First-principles data

HISS predicts that interstitial O near the interfaces of the Si(001)/SiO2/HfO2 stack (0.9 Å into the amorphous HfO2 from interface 2, the first interface of SiO2 with HfO2, bonded to 1 Hf + 1 O + 1 Si at charge 0, bonded to 1 Hf + 2 Si at charge -2, Fermi level at the VBM of Si, against O2 molecules) (remark: one site in one model; includes a wider rearrangement of the stack; the defect moves or rebonds away from this site; not converged with the cell's size; its depth differs with its charge; not checked against measurements) has an E_form(q = -2) of -0.74 eV.

HSE06 gives O vacancy in amorphous In–Sb–O with a cation ratio In:Sb of 5:1 (mean over sites, Fermi level at the conduction band minimum, against ½O2) (remark: a learned potential made the glass; not checked against measurements; some of its traps are shallow in r2SCAN, and may ionise in a larger cell; at some sites another trap is over 1 eV lower) an E_form, charge state 0 of 3.05 eV.

optB88-vdW//rev-vdW-DF2 predicts that cyclo[C(CHCH2)CHCHCHCH] adsorbed on Ni-terminated δ-Ni2Si(100) (axes b < a < c) precovered with 15.3 Si per nm² (1.05 nm² cell) (remark: the same calculation in rev-vdW-DF2 missed its lab check on clean surfaces) has a ΔEf [CH4(g)/H2(g) reference] of 7.01 eV and a shift in adsorption energy vs. the clean surface (positive if weaker) of 0.96 eV.

DD-PBE0 predicts that O at an interstitial site in amorphous InGaZnO4 formed by cooling at 270 K/ps (at a site where it rests at charge 0 as a peroxide ion, with O bonded to Zn at 2.01 Å, Zn at 2.05 Å, In at 2.34 Å, and O bonded to Zn at 2.06 Å, Ga at 2.14 Å, Fermi level at the conduction band minimum, against ½O2) (remark: a learned potential made the glass; not checked against measurements, and a related check on crystals missed; a single hole may be bound too weakly; one site in one model; a lower form of another sort isn't counted) has an E_form, charge state -1 of -0.12 eV.